Simulation summary

| Compound | Case | Method | Remark | Electric quadrupole coupling constant C_Q of the O-17 nucleus [MHz] | Quadrupolar asymmetry parameter η_Q |
|---|---|---|---|---|---|
| InGaZnO4 with an amorphous structure | O atom (bonded to 1 In, 1 Ga and 2 Zn; 2.92 Å from the defect) at an O vacancy (charge 0; the missing O was bonded to 2 In and 2 Ga; nearest metals In at 1.6 Å, Ga at 2.0 Å, Ga at 2.4 Å, In at 2.6 Å and Zn at 2.9 Å) | r²SCAN | such values missed their lab check; a learned potential made the glass | -1.60 | 0.63 |